Simulation summary

1. Ir1 Pt2 Y3 Zn3 (P-62m, hexagonal): r2SCAN number of electrons in occupied 4d states per Y atom 2.2, occupied Y 4d band center relative to the Fermi level -2.89 eV, number of electrons in occupied 5d states per Ir atom 8.5, occupied Ir 5d band center relative to the Fermi level -2.49 eV, number of electrons in occupied 5d states per Pt atom 9.1, occupied Pt 5d band center relative to the Fermi level -3.63 eV